CaHOF in Pmn2_1 was studied in r²SCAN, where its average electronic part of the relative permittivity equals 2.334 and its directionally averaged long-wavelength refractive index equals 1.528.
HfGaInMgO6 in R3 was studied in r²SCAN, where its average electronic part of the relative permittivity equals 4.021, its directionally averaged long-wavelength refractive index equals 2.005 and its ne − no equals -0.047.
gold zirconium chloride (Au2ZrCl6) in P-3m1 was studied in r²SCAN, where its average electronic part of the relative permittivity equals 3.784 and its directionally averaged long-wavelength refractive index equals 1.945.
FrAgHgS2 in I-4m2 was studied in r²SCAN (remark: doubtful), where its average electronic part of the relative permittivity equals 6.415 and its directionally averaged long-wavelength refractive index equals 2.533.
RbKAuAs in P21/m (on the lattice of RbKAgAs) was studied in GGA-PBEsol (remark: doubtful), where its average electronic part of the relative permittivity equals 7.807 and its directionally averaged long-wavelength refractive index equals 2.794.
francium copper silver sulfide (Fr2CuAgS4) in Amm2 was studied in GGA-PBEsol (remark: doubtful), where its average electronic part of the relative permittivity equals 5.735 and its directionally averaged long-wavelength refractive index equals 2.395.
Within r²SCAN+D3(BJ)-ATM, barium strontium oxide (Ba2SrO3) in Immm is found to have an average electronic part of the relative permittivity of 3.793 and a directionally averaged long-wavelength refractive index of 1.948.
Within r²SCAN, indium zirconium fluoride (In2ZrF6) in C2/m (+1% uniaxial strain parallel to [100]) (remark: doubtful: the cell may not be fully relaxed) is found to have an average electronic part of the relative permittivity of 3.162.
AgYPbS2Se in Cmcm was studied in GGA-PBEsol, where its average electronic part of the relative permittivity equals 10.87 and its directionally averaged long-wavelength refractive index equals 3.297.
Within GGA-PBEsol, PdRb2F2IBr in Pm (remark: doubtful) is found to have an average electronic part of the relative permittivity of 3.389 and a directionally averaged long-wavelength refractive index of 1.841.
Ba2Ag2O3 in C2/m was studied in r²SCAN, where its average electronic part of the relative permittivity equals 4.243 and its directionally averaged long-wavelength refractive index equals 2.060.
sodium lithium zirconium selenide (Na3LiZr2Se6) in C2/m was studied in r²SCAN, where its average electronic part of the relative permittivity equals 6.718 and its directionally averaged long-wavelength refractive index equals 2.592.
Al4PAsSb2 in I-42m was studied in GGA-PBEsol (remark: doubtful), where its average electronic part of the relative permittivity equals 10.73 and its directionally averaged long-wavelength refractive index equals 3.276.
indium gallium phosphide (In2GaP3) in Cmc2_1 was studied in GGA-PBEsol (remark: doubtful), where its average electronic part of the relative permittivity equals 10.82, its directionally averaged lattice thermal conductivity κL at 300 K equals 31.49 W m⁻¹ K⁻¹, its orientation-averaged phonon thermal conductivity at 300 K for isotopically pure material equals 32.09 W m⁻¹ K⁻¹ and its directionally averaged long-wavelength refractive index equals 3.289.
Within GGA-PBEsol, CdZn3SeTe3 in Pmm2 (on the lattice of MgZn3SeTe3) (remark: doubtful) is found to have an average electronic part of the relative permittivity of 8.768 and a directionally averaged long-wavelength refractive index of 2.961.
Within r²SCAN+D3(BJ)-ATM, CsKOsO4 in I-4 (on the lattice of CsRbOsO4) is found to have an average electronic part of the relative permittivity of 2.314 and a directionally averaged long-wavelength refractive index of 1.521.